First-principles data

We ran r2SCAN meta-GGA on AgCoTi4 (space group P4/mmm, #123) and found that its energy of formation is -0.17 eV per atom.